Calculated properties

* InGaGe₂O₇ [Imma, orthorhombic]: PBEsol (remark: doubtful: the cell and its end members may not have kept one structure) In₂Ge₂O₇–Ga₂Ge₂O₇ mixing energy (Fd3̄m endmembers as reference) -4.409 meV per atom
* In₃GaGe₄O₁₄ [R3̄m, rhombohedral]: MACE-MPA-0 (machine-learned potential) (remark: doubtful: the cell and its end members may not have kept one structure) In₂Ge₂O₇–Ga₂Ge₂O₇ mixing energy (Fd3̄m endmembers as reference) -4.633 meV per atom